First-principles data

[BEEF-vdW] Ti3Sn (space group Pm-3m), -1.6% biaxial strain in the (001) plane (remark: without LO-TO splitting): top optical phonon = 254 cm-1
[PET-OMat-S (machine-learned potential)] RuHfZr (space group I4mm) (remark: without LO-TO splitting): top optical phonon = 211 cm-1
[DFT (PBEsol)] NiAs-type titanium monosulphide, (10-10) biaxial strain, ε = -1.6% (remark: without LO-TO splitting): top optical phonon = 378 cm-1
[MACE-MPA-0 (machine-learned potential)] GaCo3 (space group Fm-3m) (remark: without LO-TO splitting): top optical phonon = 222 cm-1
[HISS] inverse Heusler CoFe2Si (space group F-43m), (001) biaxial strain, ε = +1.5% (remark: doubtful: the run may have ended in a false, metastable or unconverged electronic or spin state; without LO-TO splitting): top optical phonon = 322 cm-1
[PET-MAD-S 1.6 (machine-learned potential)] omega-phase titanium, +1.5% axial strain along [0001] at fixed cross-section (remark: without LO-TO splitting): top optical phonon = 211 cm-1
[DFT (PBEsol)] AlBN2 (space group P3m1), (0001) biaxial strain, ε = +1% (remark: without LO-TO splitting): top optical phonon = 1018 cm-1
[r2SCAN+D3(BJ)-ATM] HfLi2K2Te4 (space group C222) (remark: without LO-TO splitting): top optical phonon = 386 cm-1